DFT results

Within DFT (PBEsol), a (100)-oriented AuCuZn2 surface (Pmmn) (slab thickness = 11.0 Å) is found to have a surface energy per unit area of 1.08 J m-2.
Y8Cu3Au3Zn2 (I4/mmm) was studied in HISS, where its computed bandgap equals 0.00 eV.
FePt4 (I4/m) was studied in hybrid DFT (HSE06), where its atomic volume equals 14.9 A^3/atom.
As substituting for Ge in BaAuAl2Ge (I4mm) (1 in 5) was studied in DFT (r2SCAN), where its a equals 4.469 angstrom, its cell length c equals 11.27 angstrom, its avg. dopant–NN distance (5 neighbors) equals 2.810 angstrom and its volume change per atom equals 0.269 %.
Within AM05, A15 Mo3Pt (Pm-3n) is found to have a density of states within about 0.4 eV of the Fermi energy of 0.954 states/eV per atom, a Hill shear modulus of 97.66 GPa, a modulus of elasticity (Hill average) of 264.0 GPa, a single-crystal elastic constant C11 of 546.0 GPa, a single-crystal elastic constant C12 of 172.4 GPa and a single-crystal elastic constant C44 of 61.30 GPa.
a (001)-oriented Y3Cu2Zn4 surface (C2/m) (slab thickness = 7.6 Å) was studied in DFT (r2SCAN), where its surface energy per unit area equals 1.18 J m-2.
A neutral Cd-site vacancy (site 3 of 3) in MgCd3Hg4Te8 (Pm) (calculated in a cell of 32 atoms) was studied in hybrid DFT (HSE06) (remark: doubtful: the run may have ended in a false, metastable or unconverged electronic or spin state), where its computed energy gap between occupied and unoccupied states equals 0.000 eV.
Within PBE0-1/3, a neutral Cl-site vacancy (6-fold site) in Cs3CdCl5 (I4/mcm) (calculated in a cell of 36 atoms) is found to have a computed energy gap between occupied and unoccupied states of 2.883 eV, a M_tot per cell of 1 Bohr magnetons and a largest on-site spin moment of 0.254 Bohr magnetons.